DFT-PBEsol predicts that Sb on Pt's site at the 1/2⟨110⟩ 60° dislocation in platinum in Fm-3m, No. 225 (Burgers vector 1/2⟨110⟩, line along ⟨110⟩, glide plane (111), one defect per 8.3 Å of line) has a distance from Sb to its nearest atom (at the core) of 2.66 Å, a Löwdin charge of Sb (at the core) of 0.12 e, a distance of its best site from the core's centre of 2.2 Å and an excess Voronoi volume of its best site in the clean core of 7.7 %.

DFT-PBEsol predicts that Sb on Mo's site at the ⟨100⟩ edge dislocation in molybdenum in Im-3m, No. 229 (Burgers vector ⟨100⟩, line along ⟨011⟩, glide plane (011), one defect per 8.9 Å of line) has a distance from Sb to its nearest atom (at the core) of 2.64 Å, a Löwdin charge of Sb (at the core) of -0.10 e, a distance of its best site from the core's centre of 1.5 Å and an excess Voronoi volume of its best site in the clean core of 23.7 %.